Simulation summary

r²SCAN+rVV10 predicts that GaSn2O3(BO3) in P-1 has a calculated VBM–CBM gap of 1.95 eV. r²SCAN+U gives MoInMnO4 in Imma an enthalpy of formation of -1.96 eV/atom. r²SCAN gives Sn12Fe4MgCa3 in P42/mmc an enthalpy of formation of -0.11 eV/atom. revTPSS predicts that Zr2Ni6Al5 in Pm-3 has a D_calc of 6.41 g/cm³ and a total density of states (TDOS) at EF of 0.49 per eV per atom. r²SCAN gives MoZn3O5 in Cmc21 a volume of 11.4 Å3/atom. r²SCAN+U gives VMnMg3O5 in Cm a calculated VBM–CBM gap of 2.28 eV. r²SCAN predicts that Ta4Ti2Sr7O21 in R32 (non-spin-polarized) has a volume of 12.9 Å3/atom. r²SCAN+rVV10 predicts that Mo2Cu2S5 in P21 has an enthalpy of formation of -0.70 eV/atom. r²SCAN predicts that ZnCu2CaO4 in P42/mmc has a max. atomic moment of 0.54 μ_B, a magnetic polarization J of 0.00 T and an energetic preference for ferromagnetism over the lowest-lying alternative ordering of -71 meV per magnetic atom. r²SCAN predicts that AlNiO2 in C2/m has a bulk elastic modulus of 181 GPa. r²SCAN gives Al2IrRh in P4/mmm a total magnetic moment per atom of 0.00 Bohr magnetons per atom. r²SCAN+U predicts that GaIn2MnO6 in P-6m2 has a D_calc of 6.47 g/cm³ and an energy above the convex hull of competing phases of 7 meV atom⁻¹.